DFT results

Formula; System; Functional; Remark; Electron affinity (from the bulk band edge, mean of both faces) [eV]
freestanding (100)-oriented monoclinic Hf0.5Zr0.5O2 (P21/c) thin film with a thickness of 6 cation layers; ordering: alternating Hf/Zr planes, surface substitution: O → 2 F, substitutions per face per cell: 1, cell area: 27 Å²; r2SCAN+rVV10; "not checked against measurements; the k-mesh can miss a band edge"; 4.77